the gas-phase dissociative ionization e⁻ + Zn(OSiMe3) → Zn⁺ + OSiMe3 + 2 e⁻
functional: ωB97M-V//ωB97X-D3(BJ)
remark: not checked against measurements
thermochemical threshold at 0 K: 11.37 eV

zinc blende CdS [F-43m], Si interstitial (Si_i)
functional: HSE06
remark: a lower state may be missing; a further charge may be stable; this method missed its lab check
lowest thermodynamically stable charge state: 0.00 e

tetragonal (P42/nmc) HfO2 with La on 6.25% of the cation sites and compensating vacancies on 1.56% of the O sites, clamped to the polar phase's (001) plane at -3% biaxial strain, in its own lowest orientation, one quasi-random Hf30La2O63 cell
functional: r2SCAN+rVV10
remark: the tetragonal cell is distorted, and is tetragonal only on average
mean Bader net atomic charge on lanthanum: 2.14 e
mean Bader net atomic charge on hafnium: 2.72 e
mean Bader net atomic charge on oxygen: -1.36 e

amorphous Al2O3, reaction Al-O + CH3OH → Al-OCH3 + H-O of one molecule with one Al-O bond, at one 1.72 Å bond picked for a low product, with the attacked Al bonded to 4 O, and the leaving O to 3 Al at angles of 127° and 148° to the bond, in the product
functional: r2SCAN+rVV10
remark: a learned potential made the glass; other bonds change too; the molecule falls apart with no barrier; the attacked bond doesn't fully break
QTAIM charge of the attacked Al center: 2.50 e
Bader charge on the leaving O atom: -1.49 e
Bader charge q of the O from the incoming molecule: -1.43 e
net atomic charge of the transferred H from Bader analysis: 0.63 e

rupture of the Si–N linkage upon OH⁻ attack on SiF3–NHSiH3 (a molecular model of silicon nitride) in aqueous media, plus 3 explicit H2O, etchant conc. 1 M, proceeding associatively on a path other than the lowest found
functional: ωB97M-V/C-PCM//B3LYP-D4
remark: this method missed its lab check; ωB97M-V's Si-N barriers are far below those from measured etch rates
ΔG‡(25 °C, largest rise from reactants or any earlier minimum): 62.2 kJ mol⁻¹

single gas-phase pair of neutral B and Pd atoms, lowest-lying state found, central collision (b = 0), energy in the centre-of-mass frame
functional: scalar-relativistic PBE0
remark: not checked against measurements
r_min(E = 1 eV): 1.327 Å
r_min(E = 3 eV): 1.272 Å
r_min(E = 10 eV): 1.151 Å
r_min(E = 30 eV): 0.989 Å
r_min(E = 100 eV): 0.786 Å
r_min(E = 300 eV): 0.588 Å

the gas-phase reaction CHCF → CCF + H
functional: ωB97M-V//PBE0-D3(BJ)
ΔH_298K of reaction: 556.7 kJ mol⁻¹

gaseous BH(NH3), name: amminehydridoboron
functional: CCSD(T)//ωB97X-D3(BJ)
remark: not checked against measurements; a ground state's spin is unsure; spin-contaminated; the ion is at best metastable; a dipole-bound anion wouldn't show in this basis
adiabatic electron affinity EA_ad (anion fragments into a weakly bound complex): -0.13 eV

the gas-phase reaction ZnMe(SiH3) → Zn(SiH3) + Me
functional: ωB97M(2)//PBE0-D3(BJ)
remark: the same calculation in ωB97M-V missed its lab check
bond strength as the dissociation enthalpy at T = 298 K: 304.0 kJ mol⁻¹

amorphous SiO2 with 4.1 Si-CH3 per nm², etch step (*O)3Si(CH3) + H2O(g) → (*O)2Si(CH3)(OH) + *OH (H2O breaking the Si-O back bond), at the Si that starts bonded to O at 1.61, O at 1.64, O at 1.66 and C at 1.84 Å, whose 1.66 Å bond breaks, 1.45 nm² cell
functional: HSE06-D3(BJ)//r2SCAN+rVV10 with a ωB97M-V cluster correction
remark: not checked against measurements; one patch of a glass that a learned potential made; one site of one small amorphous model
E_ads of the reactant (negative if bound): -0.39 eV

gaseous SiH2F2, name: difluorosilane
functional: ωB97X-D3(BJ)
ZPE correction: 0.629 eV
smallest harmonic wavenumber: 318 cm⁻¹
harmonic wavenumber of the highest-frequency mode: 2319 cm⁻¹

(0001) face of beta-Si3N4 carrying 6.0 NH2 sites and 6.0 NH sites per nm², band of the antisymmetric N-H stretch of weakly hydrogen-bonded NH2 bonded to Si (5 modes per cell) at the reacting site before the step Mo(CO)6 → Mo(CO)5* + CO, lateral cell size 1.5 nm²
functional: rev-vdW-DF2
remark: not checked against measurements
out-of-plane IR intensity per cell: 18 km/mol

single gas-phase pair of neutral Al and Cs atoms, minimum-energy electronic state among those found
functional: scalar-relativistic r2SCAN
HOMO energy at 1.2 Å: -3.43 eV
HOMO energy at 1.3 Å: -3.40 eV
HOMO energy at 1.4 Å: -3.40 eV
HOMO energy at 1.5 Å: -3.40 eV
HOMO energy at 1.6 Å: -3.40 eV
HOMO energy at 1.8 Å: -3.34 eV

decomposition of surface-bound CH3C(C)C(C)CH3 to surface-bound CH3C(C)C(C)CH2 and hydrogen adatom on Ru(10-11)
functional: RPBE//rev-vdW-DF2
E_TS − E_IS, with the adsorbed reactant as initial state: 0.97 eV

gas-phase reaction SiH2I2 → SiH2I + I
functional: a collision-limit estimate on ωB97M(2)//PBE0-D3(BJ)
remark: not checked against measurements
log10 of an upper bound on the high-pressure rate constant in s⁻¹ at 200 °C: -16.4
log10 of an upper bound on the high-pressure rate constant in s⁻¹ at 300 °C: -10.6
log10 of an upper bound on the high-pressure rate constant in s⁻¹ at 400 °C: -6.5

unimolecular decomposition of YFCl2(g) to YFCl(g) and Cl(g)
functional: CCSD(T)//ωB97X-D3(BJ)
remark: not checked against measurements
bond strength (BDE, 0 K): 5.29 eV